First-principles data

crystal & symmetry & system & functional & remark & result & measured \\
\hline
CHf$_2$N$_2$Ti & #156 & neutral Ti vacancy (V$_\text{Ti}$), relative to the pure elements, supercell of 24 atoms & PBE & doubtful: it includes the strain energy of another functional's geometry & E$_{form}$ 4.5 eV & - \\
FeB-type TiSi & Pnma & (100) surface, 6.5 Å film & PBE & doubtful & vacuum work function 3.0 eV & - \\
Bi$_2$GeSb$_2$Te$_7$ & #156 & Sb-site Ti (Ti$_\text{Sb}$) (site 2 of 2), site fraction 1/6 & LDA & doubtful: it includes the strain energy of another functional's geometry & energy of substitution -0.7 eV & - \\
Ge$_2$O$_8$RuTi & #44 & - & PBE & doubtful & largest atomic spin magnetic moment 1.370 μ_B & - \\
rock-salt NSc & - & neutral Sc vacancy (V$_\text{Sc}$), calculated in a cell of 32 atoms & PBE & - & theoretical largest eigenvalue gap in the neighborhood of the Fermi level 0.410 eV; theoretical energy separation between the highest filled and lowest empty states 0.000 eV & undoped NSc (Fm-3m): band gap 0.9 eV \\
Cd$_3$S$_2$Se & #164 & - & r2SCAN & - & cell length a 3.911 angstrom; lattice constant c 9.581 angstrom; mass density 6.284 g/cm^3; mean nearest-neighbour distance 2.754 angstrom; smallest interatomic separation 2.742 angstrom & - \\
Hf$_4$S$_{16}$TiZr$_3$ & #164 & - & PBE+D3(BJ) & - & harmonic average of the effective mass of holes over crystal directions 0.607 m₀; Hill shear modulus 28.82 GPa; E$_{Hill}$ 69.77 GPa; single-crystal elastic constant C11 144.3 GPa; single-crystal elastic constant C12 26.77 GPa; single-crystal elastic constant C13 8.65 GPa & - \\
MnZn & Pm-3m & (110) surface, 12.7 Å film & PET-OMat-S (machine-learned potential) & not the ground state & surface formation energy 1.4 J m-2 & - \\
ReFe3 & P63/mmc & - & PBEsol & - & electronic density of states near the Fermi level (within about 0.2 eV) 1.048 states/eV per atom & - \\
CoLi$_2$O$_4$Ti & #12 & - & CHGNet 0.3.0 (machine-learned potential) & - & volume 9 Å³/atom & - \\
TaTi(010) surface & #65 & thickness t = 11.5 Å & RPBE & doubtful: it includes the strain energy of another functional's geometry & surface formation energy 2.1 J m-2 & - \\
Si & #217 & neutral single vacancy (V$_\text{Si}$) (site 4 of 4), relative to the pure elements, supercell of 46 atoms & PBE & - & E$_{form}$ 3.3 eV & - \\
InGaO3 & R-3 & - & PBEsol & - & cell length a 5.242 angstrom; lattice constant c 14.12 angstrom; mass density 6.897 g/cm^3; mean nearest-neighbour distance 1.988 angstrom; average nearest-neighbor distance around In (CN = 6) 2.194 angstrom & - \\
Ga5AsSb4 & I-4m2 & (100) surface, 6.5 Å film & PBE & - & E$_{vac}$ − E$_{CBM}$ 4.5 eV & - \\
Al$_3$Ga$_4$InSb$_8$ & #156 & - & PBE & - & formation energy from the elements -0.1 eV/atom & - \\
Ba3SrBi2 & Immm & (100) surface, 8.0 Å film & PBE & - & electronic density of states near the Fermi level (within about 0.2 eV) 0.690 states/eV per atom & - \\
Mo$_5$W$_2$(001) surface & #12 & thickness t = 5.2 Å & PBE & doubtful: it includes the strain energy of another functional's geometry & surface formation energy 3.3 J m-2 & - \\
AlGaO$_3$ & #161 & - & PBEsol & - & formation energy from the elements -2.5 eV/atom & - \\
Ge$_2$SiSn & #115 & - & r2SCAN & - & electronic density of states near the Fermi level (within about 0.4 eV) 0.032 states/eV per atom & - \\
orthorhombic GeMgN$_2$(100) surface & #33 & thickness t = 11.0 Å & PBE+D3 & doubtful: it includes the strain energy of another functional's geometry & surface formation energy 2.0 J m-2 & - \\
BiGeSbSe$_4$ & #160 & neutral Bi vacancy (V$_\text{Bi}$), relative to the pure elements, supercell of 28 atoms & PET-MAD-S 1.6 (machine-learned potential) & doubtful: it includes the strain energy of another functional's geometry & E$_{form}$ 1.4 eV & - \\
Nb2C & Pnma & (100) surface, 21.7 Å film & PET-MAD-S 1.6 (machine-learned potential) & - & surface formation energy 3.2 J m-2 & - \\
MgO$_2$Zn(11-20) surface & #160 & thickness t = 8.2 Å & LDA & - & ionization potential 5.8 eV & - \\
In2ScAlN4 & Cm & (010) surface, 3.4 Å film & PBE & - & surface formation energy 1.1 J m-2 & - \\
AlBGaInN$_4$ & #6 & - & PBE & - & volume 11 Å³/atom & - \\
corundum-type In$_2$O$_3$(0001) surface & #167 & thickness t = 7.3 Å & PBEsol & - & ionization potential 6.7 eV & In2O3 (Ia-3): ionisation energy 8.15 eV \\
In$_5$Ta$_6$ & #194 & neutral In vacancy (V$_\text{In}$) (next to 2 In and 6 Ta), calculated in a cell of 44 atoms & PBE & doubtful: the average over energy may be far from the value at the Fermi level itself, and can even change the other way & electronic density of states near the Fermi level (within about 0.4 eV) 0.567 states/eV per atom & - \\
GeMgO$_6$SiZn & #146 & neutral Ge vacancy (V$_\text{Ge}$), relative to the pure elements, supercell of 40 atoms & PBE & - & E$_{form}$ 9.5 eV & - \\
Ge$_2$MoSi$_2$W(100) surface & #12 & thickness t = 16.0 Å & WC & doubtful: it includes the strain energy of another functional's geometry & surface formation energy 2.1 J m-2 & - \\
BGaInP$_3$ & #156 & - & PW91 & doubtful: the gap is so narrow that the bands may be inverted & harmonic average of the effective mass of holes over crystal directions 0.205 m₀ & - \\
Na2ZnHgH6 & Fm-3m & - & PBEsol & - & K$_0$ 52 GPa & - \\
CuAlO2 & Pna21 & (100) surface, 13.0 Å film & PBEsol & - & ionization potential 4.9 eV & - \\